Simulation summary

compound; space group; case; theory; remark; result
bare (111)-oriented iridium surface; -; "O atom (in C2CoNO3; bonded to C; O-C 1.14 Å) of reacted Co(CO)3(NO) (split into C2CoNO3 (on Ir) and CO (on Ir)), areal coverage of 0.98 per square nanometer"; r2SCAN on r2SCAN+rVV10 geometries; "other products may be lower; a charge-transfer final state, so the main line may lie higher"; "net Bader charge of the core-ionized oxygen atom, core-hole charge included -0.71 e; increase in the adsorbate's Bader electron population with the core hole (an overestimate of the charge transfer) 0.93"
hydroxylated (0001) slab of wurtzite ZnO (bridging OH: 5.6 nm⁻²); -; "surface O atom (bonded to 2 H and Zn; donating an H bond to O; 0.6 Å above the adsorbate-free surface's top heavy atom) beside intact adsorbed acetylacetone (enol), areal coverage of 0.92 per square nanometer"; r2SCAN on r2SCAN+rVV10 geometries; "the slab has an unscreened polarization field; at best metastable, as a reacted form is lower; a bond of the surface opens"; "ground-state q_Bader(O) -1.33 e; net Bader charge of the core-ionized oxygen atom, core-hole charge included -1.00 e"
clean rutile-TiO2(110) slab; -; "surface O atom (bonded to H and 2 Ti; donating an H bond to N; level with the adsorbate-free surface's top heavy atom) beside the adsorbed product of the step N2H4 → NHNH2* + H* (N2H4 dissociates at a bond to H), areal coverage of 0.87 per square nanometer"; r2SCAN on r2SCAN+rVV10 geometries; the product may have lower forms; "ground-state q_Bader(O) -1.27 e; net Bader charge of the core-ionized oxygen atom, core-hole charge included -0.81 e"
alpha-alumina; -; aluminum-site zirconium adjacent to aluminum-site gallium, q = -1; r²SCAN; -; "O Bader charge (mean of 3 atoms, 1.9 Å from defect centre) -1.55 e; O Bader charge (mean of 2 atoms, 2.6 Å from defect centre) -1.59 e; net Bader charge of one oxygen atom located 2.7 Å from the centre of the defect -1.59 e; Al Bader charge (mean of 2 atoms, 2.9 Å from defect centre) 2.52 e; O Bader charge (mean of 3 atoms, 3.1 Å from defect centre) -1.62 e; Al Bader charge (mean of 3 atoms, 3.1 Å from defect centre) 2.52 e"
monoclinic hafnium oxide; -; oxygen-site carbon adjacent to hafnium-site barium, net charge +2, at the O lattice position having 3 Hf atoms 2.04 to 2.14 Å away; r²SCAN; -; net Bader charge of one oxygen atom located 5.3 Å from the centre of the defect -1.32 e
La2O3(0001) (hexagonal, hydroxylated, 10.0 OH/nm²); -; "surface O atom (bonded to H and 3 La, and to Zr of the adsorbate; donating an H bond to N; 0.1 Å below the adsorbate-free surface's top heavy atom) beside the adsorbed product of the step O-H* + Zr(NMe2)4 → O-Zr(NMe2)3* + HNMe2, areal coverage of 0.83 per square nanometer"; r2SCAN on r2SCAN+rVV10 geometries; "one of several forms of this termination; the surface is metastable, as it has a lower form; the product may have lower forms; a little less sure, as it converged slowly"; net Bader charge of the core-ionized oxygen atom, core-hole charge included -0.87 e
NH2/NH-terminated β-Si3N4(0001) with 6.0 NH2 nm⁻² and 6.0 NH nm⁻²; -; "O atom (in C4FeO4; bonded to C; one of 4 alike) of the adsorbed product of the step Fe(CO)5 → Fe(CO)4* + CO, areal coverage of 0.67 per square nanometer"; r2SCAN on r2SCAN+rVV10 geometries; "the product may have lower forms; less sure, as electrons probably drifted into a level that the hole pulls down"; "net Bader charge of the core-ionized oxygen atom, core-hole charge included -0.71 e; increase in the adsorbate's Bader electron population with the core hole (an overestimate of the charge transfer) 0.17"
pristine monoclinic ZrO2(-111); -; "surface O atom (bonded to 2 Zr, and to Si of the adsorbate; 0.1 Å above the adsorbate-free surface's top heavy atom) beside intact adsorbed Si2Cl6, areal coverage of 0.75 per square nanometer"; r2SCAN on r2SCAN+rVV10 geometries; at best metastable, as a reacted form is lower; "ground-state q_Bader(O) -1.49 e; net Bader charge of the core-ionized oxygen atom, core-hole charge included -0.90 e"
titanium tantalum nitride TiTaN2; I41/amd, #141; bound O–vacancy pair, with the vacancy on the N site,, O with 3 Ta + 3 Ti + 2 N neighbours; r²SCAN; the real crystal is probably full of vacancies, unlike this ideal one; "O Bader charge -1.44 e; oxygen atomic volume V from Bader partitioning 11.1 Å3"
beta-gallium oxide; -; gallium-site gold, charge -2, on the Ga site with 6 O at 1.94 to 2.07 Å, atom: O with 2 Ga at 1.86 to 1.88 Å and 1 Au at 2.04 Å, 2.0 Å from the defect; r²SCAN; -; "O Bader charge q (ground state) -1.17 e; defect-induced change in the Bader charge on oxygen 0.13 e"
a-InGaZnO4 functionalized with OH at 6.9 groups/nm²; -; "surface O atom (bonded to Ga, and to Mo of the adsorbate; 1.3 Å below the adsorbate-free surface's top heavy atom; one of 2 alike) beside the adsorbed product of the step O-H* + O-MoF5* → (O)2MoF4* + HF (earlier: MoF6 binds at O-H and loses F as HF), areal coverage of 0.86 per square nanometer"; r2SCAN on r2SCAN+rVV10 geometries; "one small patch, and a learned potential made the glass; the surface is metastable, as it has a lower form; the product may have lower forms; less sure, as electrons probably drifted into a level that the hole pulls down"; net Bader charge of the core-ionized oxygen atom, core-hole charge included -0.61 e
rhenium (Re); P63/mmc, #194; migration of the oxygen interstitial, at the highest-energy transition state for diffusion along [001], O coordinated by 3 Re; r²SCAN; -; "O Bader charge -1.07 e; oxygen atomic volume V from Bader partitioning 7.2 Å3"
a-Ta2O5 functionalized with OH at 4.7 groups/nm²; -; O atom (bonded to H and C, and to Ta of the surface) of intact adsorbed EtOH, areal coverage of 0.79 per square nanometer; r2SCAN on r2SCAN+rVV10 geometries; "one small patch, and a learned potential made the glass; the surface is metastable, as it has a lower form"; "ground-state q_Bader(O) -1.20 e; net Bader charge of the core-ionized oxygen atom, core-hole charge included -0.74 e; increase in the adsorbate's Bader electron population with the core hole (an overestimate of the charge transfer) 0.18"
bare (110)-oriented molybdenum surface; -; O atom (bonded to C) of intact adsorbed Co(CO)3(NO), areal coverage of 0.89 per square nanometer; r2SCAN on r2SCAN+rVV10 geometries; -; ground-state q_Bader(O) -1.13 e
hydroxylated MgO(111) surface with 13.1 bridging OH groups per nm²; -; "surface O atom (bonded to 2 H and 3 Mg; donating an H bond to Cl, donating an H bond to O; 0.2 Å above the adsorbate-free surface's top heavy atom) beside intact adsorbed BCl3, areal coverage of 1.09 per square nanometer"; r2SCAN on r2SCAN+rVV10 geometries; a bond of the surface opens; "ground-state q_Bader(O) -1.43 e; net Bader charge of the core-ionized oxygen atom, core-hole charge included -0.90 e"
rhombohedral perovskite lanthanum aluminate; -; oxygen-site nitrogen adjacent to oxygen-site nitrogen, q = 0; r²SCAN; -; "O Bader charge (mean of 2 atoms, 3.2 Å from defect centre) -1.56 e; net Bader charge of one lanthanum atom located 3.4 Å from the centre of the defect 2.13 e; O Bader charge (mean of 2 atoms, 3.4 Å from defect centre) -1.56 e; net Bader charge of one oxygen atom located 3.7 Å from the centre of the defect -1.55 e; net Bader charge of one oxygen atom located 3.9 Å from the centre of the defect -1.55 e; net Bader charge of one lanthanum atom located 4.6 Å from the centre of the defect 2.14 e"
bare Pd(111); -; "O atom (in CO; bonded to C) of the adsorbed product of the step CoCp(CO)2 → Co(C5H5)(CO)* + CO*, coverage 0.95 per nm²"; r2SCAN on r2SCAN+rVV10 geometries; "may be in another magnetic state; the product may have lower forms"; "ground-state q_Bader(O) -1.12 e; net Bader charge of the core-ionized oxygen atom, core-hole charge included -0.73 e; increase in the adsorbate's Bader electron population with the core hole (an overestimate of the charge transfer) 0.89"
bare diamond(100), with symmetric dimers (2×1); -; "O atom (in C2H3O2; bonded to C, and to C of the surface; one of 2 alike) of reacted acetic acid (split into C2H3O2 (on C) and H (on C)), areal coverage of 0.99 per square nanometer"; r2SCAN on r2SCAN+rVV10 geometries; other products may be lower; "ground-state q_Bader(O) -0.99 e; net Bader charge of the core-ionized oxygen atom, core-hole charge included -0.60 e; increase in the adsorbate's Bader electron population with the core hole (an overestimate of the charge transfer) 0.47; full span of initial-state O 1s XPS shifts within the set of like atoms (highest − lowest) 0.26 eV"
clean (10-10) surface of AlN; -; "O atom (bonded to C; one of 2 alike) of intact adsorbed W(CO)6, areal coverage of 1.08 per square nanometer"; r2SCAN on r2SCAN+rVV10 geometries; "at best metastable, as a reacted form is lower; a bond of the surface opens"; "ground-state q_Bader(O) -1.14 e; net Bader charge of the core-ionized oxygen atom, core-hole charge included -0.68 e; increase in the adsorbate's Bader electron population with the core hole (an overestimate of the charge transfer) 0.27; full span of initial-state O 1s XPS shifts within the set of like atoms (highest − lowest) 0.12 eV"
zinc-blende indium phosphide; -; indium-site tin adjacent to phosphorus-site oxygen, charge 0, atom: O with 3 In at 2.17 Å, part of the defect; r²SCAN; -; O Bader charge q (ground state) -1.13 e
bare (0001)-oriented cobalt surface; -; "O atom (in C11H10Co2O5; bonded to C, and to Co of the surface; one of 3 alike) of the adsorbed product of the step CCTBA → CO* + C11H10Co2O5* (CCTBA dissociates at its Co-C bond), areal coverage of 1.19 per square nanometer"; r2SCAN on r2SCAN+rVV10 geometries; the product may have lower forms; "ground-state q_Bader(O) -1.14 e; net Bader charge of the core-ionized oxygen atom, core-hole charge included -0.76 e; increase in the adsorbate's Bader electron population with the core hole (an overestimate of the charge transfer) 0.91; full span of initial-state O 1s XPS shifts within the set of like atoms (highest − lowest) 0.06 eV"
zinc-blende gallium phosphide; -; phosphorus-site oxygen adjacent to phosphorus-site nitrogen, charge -1, atom: O with 3 Ga at 1.93 to 2.02 Å, part of the defect; r²SCAN; -; O Bader charge q (ground state) -1.17 e
clean (001) face of TiSi2 in the C54 structure; -; "O atom (bonded to C and Si, and to Ti of the surface; one of 2 alike) of intact adsorbed Si(OEt)4, areal coverage of 0.64 per square nanometer"; r2SCAN on r2SCAN+rVV10 geometries; "the thin slab distorts; the surface is metastable, as it has a lower form"; "ground-state q_Bader(O) -1.31 e; net Bader charge of the core-ionized oxygen atom, core-hole charge included -0.80 e; increase in the adsorbate's Bader electron population with the core hole (an overestimate of the charge transfer) 0.59; full span of initial-state O 1s XPS shifts within the set of like atoms (highest − lowest) 0.13 eV"
cuprous oxide (Cu2O); Pn-3m, #224; copper-site zinc adjacent to copper-site sodium, charge +1, atom: O with 1 Zn at 1.83 Å, 2 Cu at 1.83 Å and 1 Na at 2.12 Å, 1.8 Å from the defect; r²SCAN; -; "O Bader charge q (ground state) -1.16 e; defect-induced change in the Bader charge on oxygen -0.06 e"